Calculated properties

v2-sregTM run on (100)-oriented orthorhombic ordered PtGe0.5Sn0.5 surface (space group Pmmn), 11.9 Å thin film (remark: doubtful) finished: density of electronic states g(E) within roughly 0.2 eV on either side of the Fermi level = 0.354 states/eV per atom
DFT (LDA) run on KIrS2 (space group R-3m), (11-20) surface, 9.3 Å film finished: electron affinity χ = 3.43 eV
DFT-r2SCAN run on tetragonal gadolinium fluorosulfide (space group P4/nmm), neutral vacant gadolinium site (Va_{Gd}), 24-site supercell (remark: doubtful) finished: net spin magnetic moment per cell = 51.56 μ_B, largest single-site spin moment (m_max) = 6.990 μ_B
HSEsol run on (110)-oriented tetragonal RhNi3Al4 surface (space group P4/mmm), 4.1 Å thin film finished: workfunction = 4.84 eV
MS2 run on hexagonal Mg14NbGa (space group P-6m2) finished: density of electronic states g(E) within roughly 0.4 eV on either side of the Fermi level = 0.462 states/eV per atom
vdW-DF2 run on MgScZr2, (110) thin film, ≈9 Å thick, Mg → Cd substitution at the outermost Mg sites finished: density of electronic states g(E) within roughly 0.2 eV on either side of the Fermi level = 1.373 states/eV per atom
SCAN+rVV10 run on MoAl2 (space group Cmcm), (001) surface, 7.3 Å film finished: density of electronic states g(E) within roughly 0.2 eV on either side of the Fermi level = 0.685 states/eV per atom
DFT (LDA) run on (010)-oriented orthorhombic CdSiN2 surface (space group Pna21), 13.3 Å thin film finished: ionisation energy = 5.99 eV
DFT-PBEsol run on tetragonal Pt5Cu4 (space group I4/mmm) finished: cell volume per atom = 13.6 Å3/atom
r2SCAN+rVV10 run on (001)-oriented orthorhombic NbNi4 surface (space group Imma), 12.2 Å thin film finished: surface energy σ = 2.80 J m⁻²
DFT-PBEsol run on triclinic Ag4In2B2PSe7 (space group P1), long dopant–dopant distance finished: theoretical largest eigenvalue gap in the neighborhood of the Fermi level = 0.461 eV, theoretical energy of the lowest unoccupied state relative to the highest occupied state = 0.000 eV
DFT-HSE06 run on cubic MgSc2Ir (space group Fm-3m), hafnium at the scandium position (Hf_{Sc}), sublattice concentration 1/16 finished: density of electronic states g(E) within roughly 0.4 eV on either side of the Fermi level = 0.538 states/eV per atom
vdW-DF2 run on Ti3ZnAl2 (space group P4/mmm), (101) surface, 10.8 Å film finished: density of electronic states g(E) within roughly 0.2 eV on either side of the Fermi level = 1.071 states/eV per atom
HSEsol run on 3R-lithium titanium disulfide (space group R-3m), neutral vacant titanium site (Va_{Ti}), 52-site supercell finished: density of electronic states g(E) within roughly 0.4 eV on either side of the Fermi level = 0.325 states/eV per atom
rev-vdW-DF2 run on Mg3Y3Zn2Al (space group P31m) finished: density of electronic states g(E) within roughly 0.4 eV on either side of the Fermi level = 0.687 states/eV per atom
HISS run on monoclinic Cd4GeSe6 (space group Cc) finished: theoretical largest eigenvalue gap in the neighborhood of the Fermi level = 2.088 eV, theoretical energy of the lowest unoccupied state relative to the highest occupied state = 2.088 eV; vs experiment: band gap 1.77 eV (single crystal, direct, photocurrent quantum yield spectra)
DFT (LDA) run on triclinic CuN3C3H4Cl (space group P-1), neutral copper self-interstitial (Cu_{i}), 24-site supercell finished: net spin magnetic moment per cell = 1 μ_B, largest single-site spin moment (m_max) = 0.228 μ_B
DFT-PBEsol run on VMo (space group P4/nmm) finished: density of electronic states g(E) within roughly 0.2 eV on either side of the Fermi level = 0.713 states/eV per atom, average Fermi velocity = 5.833 10⁵ m/s, G_H = 88.18 GPa, E_Hill = 235.6 GPa, elastic constant C11 = 420.8 GPa, elastic constant C12 = 146.3 GPa
DFT-HSE06 run on (010)-oriented orthorhombic Au3Ag4 surface (space group Immm), 4.1 Å thin film (remark: doubtful: it includes the strain energy of another functional's geometry) finished: surface energy σ = 0.94 J m⁻²
DFT-PBEsol run on orthorhombic Ir5In3 (space group Cmmm), neutral vacant iridium site (Va_{Ir}) (site 2 of 3), 32-site supercell finished: density of electronic states g(E) within roughly 0.4 eV on either side of the Fermi level = 0.905 states/eV per atom
DFT-HSE06 run on Ba3Cr2S6 (space group R-3c) (remark: not the ground state) finished: theoretical largest eigenvalue gap in the neighborhood of the Fermi level = 2.003 eV, theoretical energy of the lowest unoccupied state relative to the highest occupied state = 2.003 eV, largest single-site spin moment (m_max) = 3.082 μ_B
MACE-MPA-0 (machine-learned potential) run on orthorhombic Ti5TaAl6 (space group Cmmm), neutral vacant titanium site (Va_{Ti}) (next to 8 Al, 1 Ta and 3 Ti), supercell size: 36 atoms, reference: pure elements finished: energy of formation = 1.99 eV
rVV10 run on 1T-silicon ditelluride (space group P-3m1), niobium at the silicon position (Nb_{Si}), sublattice concentration 1/18 (remark: doubtful) finished: density of electronic states g(E) within roughly 0.4 eV on either side of the Fermi level = 0.530 states/eV per atom
DFT-PBEsol run on MoAl4 (space group I4/m), (001) surface, 10.5 Å film finished: surface energy σ = 1.91 J m⁻²